a Ga vacancy near the interface of Al2O3 on As-terminated In0.5Ga0.5As(001), 2.4 Å into the In0.5Ga0.5As from interface 2, the lower As-terminated (001) face of In0.5Ga0.5As against Al2O3, at a site bonded to 4 As, Fermi level at the VBM of In0.5Ga0.5As, against α-Ga; HISS (remark: one site in one model; the defect moves or rebonds away from this site; a hybrid's energy for a metal is a doubtful reference; not checked against measurements); formation energy (q = +1): 1.39 eV; formation energy (q = 0): 2.70 eV
SiHI₂ adsorbate on RuSi(110) in the CsCl structure, terminated by both Ru and Si, carrying 12.3 preadsorbed F per nm², 0.97 nm² cell; r2SCAN+rVV10//rev-vdW-DF2 (remark: the same calculation in rev-vdW-DF2 missed its lab check on clean surfaces; the surface itself rearranges; the layer rearranges into a lower form than its reference; the layer has a lower arrangement that the search missed; may include a further rebuilding of the surface); formation energy relative to HI(g), SiH₄(g) and H₂(g): -3.11 eV
NH₂ adsorbed on Ru(0001) with a precoverage of 6.9 CH₃ nm⁻², 1.02 nm² cell; optB88-vdW//rev-vdW-DF2 (remark: the same calculation in rev-vdW-DF2 missed its lab check on clean surfaces); E_f (vs. NH₃(g), H₂(g)): -0.28 eV; ΔE_ads relative to the clean surface (positive = weaker adsorption): 0.45 eV
SiCH₃ on Si-terminated NiSi₂(111) with a preadsorbed CH₃ density of 5.2 × 10¹⁴ cm⁻², 1.15 nm² cell; rev-vdW-DF2 (remark: this method missed its lab check on clean surfaces); formation energy relative to CH₄(g), SiH₄(g) and H₂(g): 0.21 eV; ΔE_ads relative to the clean surface (positive = weaker adsorption): 0.11 eV